First-principles data

| Compound | Functional | Remark | Result |
|---|---|---|---|
| Ga0.125In0.875As/In0.1875Al0.8125As0.4375Sb0.5625 heterojunction grown on In0.84Al0.16As(001) | HSE06 with spin–orbit coupling | - | conduction-band offset (In0.1875Al0.8125As0.4375Sb0.5625 minus Ga0.125In0.875As) 1.22 eV; valence-band offset (Ga0.125In0.875As minus In0.1875Al0.8125As0.4375Sb0.5625) -0.0499 eV; calculated energy gap of Ga0.125In0.875As 0.345 eV; calculated energy gap of In0.1875Al0.8125As0.4375Sb0.5625 1.51 eV |
| Al0.125Ga0.875As0.5625Sb0.4375/Ga0.5625In0.4375As heterojunction grown on InP(001) | HSE06 with spin–orbit coupling | - | conduction-band offset (Ga0.5625In0.4375As minus Al0.125Ga0.875As0.5625Sb0.4375) -0.490 eV; valence-band offset (Al0.125Ga0.875As0.5625Sb0.4375 minus Ga0.5625In0.4375As) 0.274 eV; calculated energy gap of Al0.125Ga0.875As0.5625Sb0.4375 0.843 eV; calculated energy gap of Ga0.5625In0.4375As 0.627 eV |
| Ga0.5In0.5As/In0.375Al0.625As0.9375Sb0.0625 heterojunction grown on InP(001) | HSE06 with spin–orbit coupling | - | conduction-band offset (In0.375Al0.625As0.9375Sb0.0625 minus Ga0.5In0.5As) 0.622 eV; valence-band offset (Ga0.5In0.5As minus In0.375Al0.625As0.9375Sb0.0625) 0.211 eV; calculated energy gap of Ga0.5In0.5As 0.652 eV; calculated energy gap of In0.375Al0.625As0.9375Sb0.0625 1.49 eV |
| GaSb0.5As0.5/In0.25Al0.75As0.75Sb0.25 heterojunction grown on InP(001) | HSE06 with spin–orbit coupling | - | conduction-band offset (In0.25Al0.75As0.75Sb0.25 minus GaSb0.5As0.5) 0.359 eV; valence-band offset (GaSb0.5As0.5 minus In0.25Al0.75As0.75Sb0.25) 0.489 eV; calculated energy gap of GaSb0.5As0.5 0.741 eV; calculated energy gap of In0.25Al0.75As0.75Sb0.25 1.59 eV |
| GaSb/Al0.8125In0.1875As heterojunction grown on In0.625Al0.375As(001) | HSE06 with spin–orbit coupling | - | conduction-band offset (Al0.8125In0.1875As minus GaSb) -0.155 eV; valence-band offset (GaSb minus Al0.8125In0.1875As) 1.15 eV; calculated energy gap of GaSb 0.688 eV; calculated energy gap of Al0.8125In0.1875As 1.68 eV |
| Ga0.625In0.375As/AlAs heterojunction grown on In0.125Al0.875As(001) | HSE06 with spin–orbit coupling | - | conduction-band offset (AlAs minus Ga0.625In0.375As) 0.487 eV; valence-band offset (Ga0.625In0.375As minus AlAs) 0.638 eV; calculated energy gap of Ga0.625In0.375As 0.788 eV; calculated energy gap of AlAs 1.91 eV |
| Ge0.65625Si0.34375/Si heterojunction grown on Si(001) | HSE06 with spin–orbit coupling | - | conduction-band offset (Si minus Ge0.65625Si0.34375) -0.234 eV; valence-band offset (Ge0.65625Si0.34375 minus Si) 0.688 eV; calculated energy gap of Ge0.65625Si0.34375 0.668 eV; calculated energy gap of Si 1.12 eV |
| Ge/In0.125Al0.25Ga0.625As heterojunction grown on GaAs(110) | HSE06 with spin–orbit coupling | this method failed a lab check: barrier for electrons | conduction-band offset (In0.125Al0.25Ga0.625As minus Ge) 0.134 eV |